First-principles data

formula & symmetry & method & result \\
\hline
SrMg2Ga & Cmcm & r2SCAN & absorption cross section per unit volume of a small sphere in water from 400 to 700 nm 15 μm²/μm³; absorption cross section per unit volume of a small sphere in water from 700 to 1350 nm 4.1 μm²/μm³ \\
LiPo$_2$Ra & P4/nmm & r2SCAN+rVV10 & Ra 6d PDOS at E$_F$ (states/eV/Ra atom) 0.053; Po 6p PDOS at E$_F$ (states/eV/Po atom) 0.19 \\
C$_{10}$H$_{10}$CuN$_2$O$_6$P$_2$ & P$\bar{1}$ & r2SCAN+rVV10 & saturation magnetisation μ_0M_s 0.037 T \\
Rb3LaO3 & Imma & r2SCAN & VB1–VB2 splitting 0.00 eV \\
AsMg$_2$Pt$_8$ & P4/mmm & r2SCAN & average Bader volume per Mg atom 4.9 Å^3; average Bader volume per Pt atom 18.6 Å^3; average Bader volume per As atom 12.9 Å^3 \\
phosphorus oxybromide (POBr$_3$) & Pnma & HSE06 & calculated direct gap E$_g$^dir 4.44 eV; calculated band gap with SOC 4.35 eV \\
AgAsB$_2$O$_6$ & C2/c & r2SCAN+rVV10 shifted to the HSE06 gap & direct absorption edge (α = 1 μm⁻¹) 3.88 eV; calculated absorption onset relative to the band gap 0.46 eV; direct absorption edge (α = 10 μm⁻¹) 6.21 eV; direct contribution to the absorption coefficient at 589 nm 0.00 per μm; ideal solar cell efficiency for a 0.5 μm thick absorber with direct absorption only 0.5 % \\
BaNa$_2$O$_4$Ti & I$\bar{4}$2m & HSE06 & calculated direct gap E$_g$^dir 5.89 eV; calculated band gap with SOC 5.73 eV \\